Simulation summary

[r²SCAN] Cd4ZnS5 (#82), temperature: 300, carriers: electrons, doping: 19: longitudinal elastic constant cl (input to AMSET) = 90 GPa
[strained cells' stresses (r2SCAN+rVV10)] GeSeS (I212121), temperature: 300, carriers: holes, doping: 19: longitudinal elastic constant cl (input to AMSET) = 46 GPa
[strained cells' stresses (r2SCAN+rVV10)] PSe (#14), temperature: 300, carriers: electrons, doping: 19: longitudinal elastic constant cl (input to AMSET) = 24 GPa
[r²SCAN] Ag2GaBSe4 (#82), temperature: 300, carriers: electrons, doping: 19: longitudinal elastic constant cl (input to AMSET) = 86 GPa
[strained cells' stresses (r2SCAN+D4)] 1T-hafnium diselenide, temperature: 300, carriers: electrons, doping: 19: longitudinal elastic constant cl (input to AMSET) = 60 GPa
[r²SCAN] ZnInGaO4 (indium gallium zinc oxide) (#12), temperature: 300, carriers: electrons, doping: 19: longitudinal elastic constant cl (input to AMSET) = 260 GPa